{"compound": "H2 Ru1 Ti2", "space_group": "#139", "method": "r2SCAN meta-GGA", "shear modulus [GPa]": 93, "modulus of elasticity [GPa]": 239}
{"compound": "Hg1 K2 O2", "space_group": "#139", "method": "r2SCAN meta-GGA", "shear modulus [GPa]": 16, "modulus of elasticity [GPa]": 41}
{"compound": "Na1 Ni4 Sb2", "space_group": "#166", "method": "r2SCAN meta-GGA", "shear modulus [GPa]": 16, "modulus of elasticity [GPa]": 45}
{"compound": "B6 Ti1 Zr2", "space_group": "#191", "method": "r2SCAN meta-GGA", "shear modulus [GPa]": 240.6, "modulus of elasticity [GPa]": 544}
{"compound": "Ba1 Ga2 Rh2", "space_group": "#139", "method": "r2SCAN meta-GGA", "shear modulus [GPa]": 37, "modulus of elasticity [GPa]": 90}
{"compound": "Be5 Zn1 Zr3", "space_group": "#8", "method": "r2SCAN meta-GGA", "shear modulus [GPa]": 92, "modulus of elasticity [GPa]": 221}
{"compound": "ReGaGe", "space_group": "P4/nmm", "method": "r2SCAN meta-GGA", "shear modulus [GPa]": 152.4, "modulus of elasticity [GPa]": 366}
{"compound": "PaAl3", "space_group": "R-3m", "method": "r2SCAN meta-GGA", "shear modulus [GPa]": 62, "modulus of elasticity [GPa]": 155}
{"compound": "Eu1 Ga6 Sr2", "space_group": "#191", "method": "r2SCAN meta-GGA", "shear modulus [GPa]": 37.9, "modulus of elasticity [GPa]": 90}
{"compound": "Ce1 S2 Y1", "space_group": "#166", "method": "DFT (PBE)", "shear modulus [GPa]": 47, "modulus of elasticity [GPa]": 119}
{"compound": "Ta2ZnAl3", "space_group": "R-3m", "method": "r2SCAN meta-GGA", "shear modulus [GPa]": 120, "modulus of elasticity [GPa]": 290}
{"compound": "Al3 F1 O6 Si1", "space_group": "#160", "method": "r2SCAN meta-GGA", "shear modulus [GPa]": 72, "modulus of elasticity [GPa]": 185}